Simulation summary

## bare C54-TiSi2(001), surface Ti atom (bonded to 10 Si, and to C of the adsorbate; 2.1 Å below the adsorbate-free surface's top heavy atom) beside reacted CF (split into C (on Si and Ti) and F (on Ti)), coverage 0.64 per nm²
RPBE ΔSCF on r2SCAN+rVV10 geometries results
remark: its lab check passed, but had no case like this; the thin slab distorts; the surface is metastable, as it has a lower form; its calibration, in a metal, may not carry over; other products may be lower
core-level Ti 2p3/2 binding energy (from the Fermi level, calibrated to one measured line): 453.72 eV

## gaseous TePh2, name: diphenyltellurium
ωB97M-V//ωB97X-D3(BJ) results
remark: the ion is at best metastable
C 2p share of the extra electron's orbital in the relaxed anion: 37 %
Te 5p share of the extra electron's orbital in the relaxed anion: 34 %
C 2s share of the extra electron's orbital in the relaxed anion: 12 %
Te 5s share of the extra electron's orbital in the relaxed anion: 8 %
share of the extra electron's orbital in the relaxed anion that lies outside the free atoms' occupied shells: 7 %
root-mean-square radius of the extra electron's orbital in the relaxed anion: 2.4 Å

## amorphous oxide with a metal composition of In:Ga:Zn = 2:1:1, In atom (with a share of the trapped electrons; neighbours O at 2.14, 2.23, 2.23 and 2.54 Å; nearest metal Ga at 2.80 Å; 1.75 Å from the defect) at an O vacancy with one H 2.1 Å away (charge -1; as H on metal; the missing O was bonded to 2 In and 1 Ga; the metals nearest to the vacant site are Ga at 1.5 Å, In at 1.7 Å, In at 2.3 Å, Ga at 3.8 Å and In at 3.9 Å)
HSE06 ΔSCF on r2SCAN geometries results
remark: not checked against measurements; a learned potential made the glass; metals trap two of the electrons, and in HSE06 such forms are almost never as stable as charge +1; without the cell's charged background, about 0.2 eV higher per unit of positive charge
core-level In 3d binding-energy shift (relative to its element's mean in the defect-free film): -0.23 eV

## a-InZnO (In:Zn = 2:1), O atom (bonded to 4 In; 2.60 Å from the defect) at an O vacancy (charge 0; the missing O was bonded to 3 In; nearest metals In at 1.6 Å, In at 2.0 Å, In at 2.4 Å, Zn at 3.1 Å and In at 3.5 Å)
DFT (r2SCAN) results
remark: such values missed their lab check; a learned potential made the glass
quadrupole coupling C_Q of ¹⁷O: -1.78 MHz
field-gradient asymmetry η: 0.46

## a 2-atom Au cluster on monolayer 1T-SnS2, lowest form found, unreacted with the surface
HSE06+D3(BJ)//r2SCAN+rVV10 results
remark: the same calculation in r2SCAN+rVV10 missed its lab check
binding energy per atom against free atoms (positive if bound): 1.81 eV

## hexagonal dipalladium silicide (Pd2Si) (P-62m, hexagonal), Ge(i) migration
PBEsol on r2SCAN geometries results
remark: not checked against measurements
migration barrier (along [001]): 3.26 eV
upper bound on the migration barrier (in all three dimensions): 3.97 eV
solution energy at the highest saddle (against bulk Ge): 3.55 eV

## MgO (Fm-3m), Re on Mg's site, charge +2, 3 unpaired electrons, no free-carrier scattering, 1e20 defects/cm³
PBEsol (partly with r2SCAN force constants) + T-matrix and Boltzmann transport results
remark: the same calculation in r2SCAN missed its lab check on dopants that give free carriers; the defect's scattering is probably a little low; leaves out scattering by the defect's spin or reorientation
lattice thermal conductivity at 300 K (free paths limited by boundaries to 20 nm): 15.9 W/(m K)
lattice thermal conductivity at 300 K (free paths limited by boundaries to 100 nm): 23.4 W/(m K)
lattice thermal conductivity at 300 K (free paths limited by boundaries to 1000 nm): 29.4 W/(m K)

## substitutional In on the Mo site in amorphous MoN, unweighted average over sites
PBEsol on r2SCAN geometries results
remark: not checked against measurements; a learned potential made the glass; some hops end in hardly any well; only 2 sites gave a value; sites were chosen for an easy hop of the host's atom
activation energy of the vacancy hop relative to Mo's own (barrier difference less binding): -2.18 eV

## bare Pt(111), C atom (bonded to 3 H and C) of intact adsorbed EtSH, coverage 0.94 per nm²
PBEsol ΔSCF on r2SCAN+rVV10 geometries results
remark: not checked against measurements
core-level C 1s binding-energy shift (relative to C bonded to 3 H and C in gaseous EtSH, after adding the adsorbate-free surface's work function): -0.79 eV

## p(2×2)-reconstructed Si(100) slab (initially adsorbate-free, tilted dimers) with Br added at a surface density of 1.7 nm⁻², recoil ejection of SiBr from the surface, whole SiBr group kicked along the outward surface normal, 3 Si–Si bonds to the surface, group's Si atom 2.08 Å below the topmost atom, 1.18 nm² cell, 0 K
r2SCAN+rVV10 on r2SCAN geometries results
remark: the same calculation in r2SCAN missed its lab check on differences between elements' cohesive energies
frozen-atom removal energy (to take neutral SiBr far away with every atom frozen): 6.24 eV

## amorphous oxide with a metal composition of In:Ga:Zn = 5:1:6, In atom (bonded to 5 O; 3.72 Å from the defect) at an O vacancy holding one H (charge -1; as H on metal; the missing O was bonded to 2 In and 1 Ga; nearest metals Ga at 1.6 Å, In at 1.7 Å, In at 2.4 Å, Zn at 3.3 Å and Zn at 3.7 Å)
LAK on r2SCAN geometries results
remark: such values missed their lab check, which had only other elements; a learned potential made the glass; it may ionize in a larger cell; metals trap two of the electrons, and in HSE06 such forms are almost never as stable as charge +1; the sign means little, as η is near 1
quadrupole coupling C_Q of ¹¹⁵In: 400 MHz

## cleavage of Al(C2H5)2F* into Al(C2H5)2* + F* on a D0₂₃ ZrAl3(110) slab terminated by Al
r2SCAN+rVV10//rev-vdW-DF2 results
remark: the same calculation in rev-vdW-DF2 missed its lab check; a reactant or product has no intact minimum
activation barrier from the adsorbed reactant: 0.52 eV
energy of the transition state relative to the gas-phase reactant: -1.43 eV

## single Zn adatom at a close-packed step of Nb(110)
transition-state theory on PBEsol results
remark: the same calculation in r2SCAN+rVV10 missed its lab check on barriers; the prefactor is assumed, and may be tenfold off
rate per path of descending the step by exchange (25 °C): 0.17 s⁻¹
rate per path of descending the step by exchange (100 °C): 67 s⁻¹
rate per path of descending the step by exchange (250 °C): 62000 s⁻¹
rate per path of descending the step by exchange (400 °C): 2.7e+06 s⁻¹

## alpha-Al2O3 (R-3c), Ca on Al's site next to Cl on O's site, charge +1, spin 1/2, about C1 symmetry
r2SCAN on HSE06 geometries results
net spin on all the Al atoms: -0.01 electrons
net spin on all the Ca atoms: 0.02 electrons
net spin on all the Cl atoms: 0.00 electrons
net spin on all the O atoms: 0.99 electrons

## interstitial H near the Al2SiO5/GaN(0001) interface, N-face (000-1) GaN against Al2SiO5, interface 2, 5.1 Å into the GaN, neighbours 1 N (charge +1) or 3 Ga (charge -1)
DFT (r2SCAN) results
remark: one site in one model; the same calculation in HSE06 missed its lab check
effective correlation energy U (charge 0): -2.26 eV

## amorphous oxide with a metal composition of In:Ga:Zn = 2:1:3, Zn atom (bonded to 4 O at 1.91 to 2.04 Å), non-defective cell, melt-quench realization 5
r2SCAN with semicore states results
remark: such values missed their lab check; a learned potential made the glass
quadrupole coupling C_Q of ⁶⁷Zn: -20.1 MHz